[r2SCAN meta-GGA] WTiNbSi6 (P2, monoclinic): mean distance from the Nb site to its 10 nearest neighbours = 2.672 Å